Simulation summary

r2SCAN predicts that Ga2 La1 O6 Y1 (Pmc21) (at 300 K) has a median free path (heat carriers) of 41 nm, a median speed (heat carriers) of 3.3 km/s and a median lifetime (heat carriers) of 10 ps.

r2SCAN gives O11 Pb1 Ta4 (R32) (at 300 K) a median free path (heat carriers) of 4.9 nm, a median speed (heat carriers) of 2.4 km/s and a median lifetime (heat carriers) of 2.2 ps.